Calculated properties

- amorphous SiO2 with 4.1 OH per nm², band of the bend of OH bonded to Si (mixed with the Si-O stretch of OH bonded to Si; motion of the slab's own bonds; the 3rd highest in wavenumber of 3 such; one mode per cell) at the reacting site before the step O-H* + Si(nPr)(OMe)3 → O-Si(nPr)(OMe)2* + MeOH, 1.5 nm² cell: rev-vdW-DF2 (remark: not checked against measurements; one small patch, and a learned potential made the glass; less sure, as it couples to atoms that were held) I$_{IR}$ per cell (E ⊥ surface) 22 km/mol
- N at the (11-21)[1-100] symmetric tilt grain boundary in hcp Ru, interstitial, 4.77 solute atoms per nm²: r²SCAN + Landauer transport (remark: this method missed its lab check on pure metals' clean boundaries; the solute changed the boundary's structure; may not be converged) solute contribution to the specific grain boundary resistance 0.159 fΩ m², specific resistance 0.555 fΩ m², mean electron reflectance 46.6 %, G/A (Landauer) 0.8394 ×10¹⁵ S/m²
- a free-standing (110) film of 8 cation layers cut from polar orthorhombic (Pca21) HfO2, polar axis c, with 1 HCl taken up on each face per 36 Å² cell: LDA on r²SCAN+rVV10 geometries (remark: not checked against measurements; sensitive to the arrangement of H) absolute vacuum-level difference between the two surfaces 0.00 eV
- amorphous In-Ga oxide (In:Ga = 3:1), O atom (bonded to 2 In and 1 Ga at 1.89 to 2.11 Å), defect-free, quenched sample 4: LAK on r²SCAN geometries (remark: such values missed their lab check; a learned potential made the glass) ¹⁷O quadrupolar coupling constant C_Q 4.47 MHz
- the fcc Cu(111) / Mo-terminated A15 Mo3Al(001) junction, listed from the bottom up, matched at 18:4 surface cells, strained by up to 2.2%, close-packed rows parallel: r²SCAN + Landauer transport (remark: this method missed its lab check on sharp joins of pure metals; an idealized interface) specific resistance 2.19 fΩ m², electron reflection coefficient R (mean), bottom Cu side incidence 74.4 %, R̄ for electrons incident from the upper Mo$_3$Al 50.4 %, G/A (Landauer) 0.2855 ×10¹⁵ S/m²
- F at an interstitial site in amorphous In-Zn oxide (In:Zn = 1:3 at. ratio), at a site where it rests at charge -1 as a fluoride ion, with F bonded to Zn at 2.03 Å, Zn at 2.07 Å, Fermi level at the conduction band minimum, against ½F2: HISS (remark: a learned potential made the glass; not checked against measurements; one site in one model) energy of formation for charge state -1 -3.31 eV
- zb-Al$_{0.67}$Sc$_{0.33}$N supercell whose cation sublattice is 4.17% titanium and whose anion sublattice is 4.17% carbon, stress-free, one quasi-random Al30Sc16Ti2C2N46 cell: r²SCAN+rVV10 effective coordination number around Al 4.0, mean bond length around Al 1.917 Å, effective coordination number around Sc 4.0, mean bond length around Sc 2.076 Å, effective coordination number around Ti 4.0, mean bond length around Ti 1.951 Å
- reduced-density amorphous InGaZnO$_4$ (ρ = 5.53 g cm⁻³), O atom (bonded to 2 In, 1 Ga and 1 Zn; 3.68 Å from the defect) at interstitial H (charge -1; as a hydroxyl; nearest metals In at 2.6 Å, Ga at 2.6 Å, Ga at 3.1 Å, In at 3.3 Å and Ga at 3.4 Å): LAK on r²SCAN geometries (remark: such values missed their lab check; a learned potential made the glass; metals trap two of the electrons, and in HSE06 such forms are almost never as stable as charge +1) ¹⁷O quadrupolar coupling constant C_Q -2.25 MHz
- α-gallium nitride, Ga-site Zn, charge 0, spin 1/2, about Cs symmetry, nucleus: N with 3 Ga at 1.94 to 1.95 Å and 1 Zn at 2.15 Å, with the most spin: HSE06 hybrid DFT atomic p spin population ρ$_p$ (PAW sphere) 0.312 electrons
- amorphous In-Ga-Zn-O (In:Ga:Zn = 10:1:1), O atom (bonded to 3 In and 1 Ga; 3.79 Å from the defect) at an O vacancy holding one H (charge -1; as H on metal; the missing O was bonded to 4 In; nearest metals In at 1.7 Å, In at 1.9 Å, In at 2.2 Å, In at 3.1 Å and In at 3.7 Å): r2SCAN meta-GGA (remark: such values missed their lab check; a learned potential made the glass; it may ionize in a larger cell; metals trap two of the electrons, and in HSE06 such forms are almost never as stable as charge +1) ¹⁷O quadrupolar coupling constant C_Q -2.02 MHz, asymmetry η$_Q$ of the quadrupole coupling tensor 0.85
- silicon-I, pair made of Cl at an interstitial site and a monovacancy, in its lowest form at each charge: HSE06 hybrid DFT (remark: the spin is unsure) defect level E(+1/0) − E$_v$, hydrostatic strain with ΔV/V₀ = -1.5% 0.768 eV, defect level E(+1/0) − E$_v$, hydrostatic strain with ΔV/V₀ = +1.5% 0.744 eV, charge transition level ε(+1/0) relative to the VBM at +2% biaxial strain in the (001) plane, most favorable defect orientation 0.611 eV, (+1/0) charge transition level above the VBM at -1% strain under uniaxial stress along [110], most favorable defect orientation 0.719 eV, (+1/0) charge transition level above the VBM at +1% strain under uniaxial stress along [110], most favorable defect orientation 0.709 eV
- cubic boron nitride, As at an interstitial site, charge -1, no free-carrier scattering, 1e20 defects/cm³: PBEsol (partly with r²SCAN force constants) + T-matrix and Boltzmann transport (remark: the same calculation in r2SCAN missed its lab check on dopants that give free carriers; the defect's scattering is probably a little low; from a small supercell, whose images affect the defect strongly) ⟨τ$_{ph}$-def⁻¹⟩ at 3 THz 1.5 ns⁻¹, ⟨τ$_{ph}$-def⁻¹⟩ at 4 THz 6.2 ns⁻¹, ⟨τ$_{ph}$-def⁻¹⟩ at 6 THz 84 ns⁻¹, ⟨τ$_{ph}$-def⁻¹⟩ at 8 THz 670 ns⁻¹, ⟨τ$_{ph}$-def⁻¹⟩ at 12 THz 260 ns⁻¹, ⟨τ$_{ph}$-def⁻¹⟩ at 16 THz 200 ns⁻¹